First-principles data

At the r2SCAN meta-GGA level, Nb3B2 (P4/mbm) shows an average volume per atom of 12.7 A^3/atom.

According to r2SCAN meta-GGA, K3AlO3 (C2/m) has a hydrogenic donor binding energy of 177.0 meV, an orbit radius of a donor electron in the hydrogenic model of 5.9 Å and a static dielectric constant for point-charge screening of 7.8.

At the r²SCAN (on a learned potential's structures, which DFT didn't relax again where its forces were small, with any size correction from that potential's own relaxations) level, Ba2ZnWO6 (Fm-3m) (remark: here with no correction for the supercell's size) shows an interstitial Cu migration barrier along the lowest-energy path of 0.495 eV.

At the r²SCAN+U+rVV10 level, Cu5Cr2O10 (#2) shows an average volume per atom of 11.6 A^3/atom.

At the r²SCAN+rVV10 level, the (13-41) facet of Cs4BaI6 (#167) shows a surface energy per unit area of 0.22 J m-2.

According to r²SCAN+rVV10, HfZr2N3 (P-3m1) has a magnetic moment of 0.00 μ_B/atom.

According to r2SCAN meta-GGA, the (201) facet of Sr2IrSi (#62) has a work function of 2.89 eV.

According to r2SCAN meta-GGA, CuGaSnSe4 (#82) has a magnetic moment of 0.00 μ_B/atom.

At the r2SCAN meta-GGA level, the (01-18) facet of Ag8Ga7CrO16 (#166) (remark: may be polar) shows a surface energy per unit area of 1.35 J m-2.

At the r2SCAN meta-GGA level, Ca2CdSb2 (#62) shows a modulus of rigidity of 23 GPa and a Young's modulus of 55 GPa.

At the r2SCAN meta-GGA level, the (10-10) facet of C14 Laves phase KAu2 (#194) shows a surface energy per unit area of 0.43 J m-2.

At the r2SCAN meta-GGA level, åkermanite-type Ba2MnGe2O7 shows a magnetic moment of 0.00 μ_B/atom.

At the r²SCAN+rVV10 level, Sc5SiTe5 (#12) shows an average volume per atom of 26.1 A^3/atom.

At the r2SCAN meta-GGA level, Ba7Bi4O (C2/m) shows an ε_elec from r2SCAN of 7.74.

At the r2SCAN meta-GGA level, a V_Cu (q = 0) center in Cu2MgSiS4 (#121) (Cu-rich) shows an E_f of 0.68 eV.

At the r²SCAN, against HSE06's band edges level, a F_i center in keutschite (AgCu2AsS4) shows an acceptor transition level relative to the valence band maximum of 0.37 eV and a deepest defect level measured from the nearest band edge of 0.37 eV.